Simulation summary

crystal  system  theory  remark  core-level O 1s binding-energy shift (relative to its element's mean in the defect-free film) [eV]
amorphous InGaZnO4 (cooled at 270 K/ps)  O atom (of a hydroxyl; neighbours Ga at 1.86 Å (which has 4 O), In at 2.20 Å (5 O); H at 0.967 Å; 0.97 Å from the defect) at interstitial H (charge -1; as a hydroxyl; nearest metals Ga at 2.5 Å, In at 2.7 Å, Zn at 3.0 Å, In at 3.4 Å and In at 3.5 Å)  HSE06 ΔSCF on r2SCAN geometries  a learned potential made the glass; it may ionize in a larger cell; metals trap two of the electrons, and in HSE06 such forms are almost never as stable as charge +1; without the cell's charged background, about 0.2 eV higher per unit of positive charge  2.14